DFT results

Compound, Space group, Case, Theory, Remark, Lowest ω_opt(Γ) (< 0 if imaginary) [cm⁻¹]
C8H28F6N2O4V2, P-1, at 1 gigapascals, rVV10, -, 46.33
Hf5Zn4Al, P4/mmm, -, hybrid DFT (HSE06), -, 53.10
TaTiPt10, C2/m, -, EAM (force field), -, 43.66
RuCu8, I4/mmm, -, MACE-MPA-0 (machine-learned potential), -, 122.5
C28H16N2, C2/c, at 1.5 gigapascals, rVV10, -, 25.76
ZrAgGa, P63/mmc, -, PET-OMat-S (machine-learned potential), -, -49.16
K2LiAs, Cmcm, -, DFT (r2SCAN), -, 72.75
C10H6B2F4N4, C2/m, at 2 gigapascals, HSE06+D3(BJ), -, 75.20
Ir2Ni3, I4/mmm, -, PET-OMat-S (machine-learned potential), -, 81.08
In2S2Te, R3m, -, rev-vdW-DF2, -, 42.47
Zn3Hg3Se5Te, P3m1, -, Stillinger-Weber (force field), -, 23.39
C3H12GaN, R3m, -, r2SCAN+D3(BJ), doubtful: two programs disagree under rVV10, -39.35
W4Ru3Co, I4/mmm, -, SevenNet-0 (machine-learned potential), -, 32.69
C4Br6, C2/m, -, MACE-MPA-0+D3(BJ) (machine-learned potential), doubtful: it relaxed to a cell whose proportions differ from the given one's by over 8%, 16.11
CrC, Fm-3m, -3% biaxial strain in the (001) plane, DFT-PBEsol, -, 413.4
Mo2CrMn, Fm-3m, -, MACE-MPA-0 (machine-learned potential), -, 186.3
Hf5Sb4, P63/mcm, -, MACE-MPA-0 (machine-learned potential), -, 41.96
C6H10N22O4, P-1, at 3 GPa, r2SCAN+D3(BJ), -, 65.68
Ta4GaB, P4/mcc, -, PET-OMAD-S (machine-learned potential), -, 70.65
Co8Cu, I4/mmm, -, DFT-PBEsol, -, 167.5
Zn2GeO4, R-3, -, rigid-ion Morse (force field), -, 68.19
Mn4Al3, I4/mmm, -, PET-OMat-S (machine-learned potential), -, 133.8
NbZn4, R-3m, -, PET-OMat-S (machine-learned potential), -, 32.16
BaRhSbO6, P-31c, -, MACE-MPA-0 (machine-learned potential), -, 46.95